DFT results

cubic MoSnO₄ (space group P2₁3), wavelength: 800 / at 800 nm, r²SCAN carried to HSE06's gap by Miller's rule / largest effective NLO coefficient among phase-matching directions at 800 nm 0.00 pm/V / phase-matched figure of merit d_eff²/n³ at 800 nm 0.00 pm²/V² / powder-averaged second-harmonic generation coefficient at a fundamental wavelength of 800 nm 0.49 pm/V / largest nonlinear optical coefficient d at 800 nm with all waves polarised in the same direction 0.67 pm/V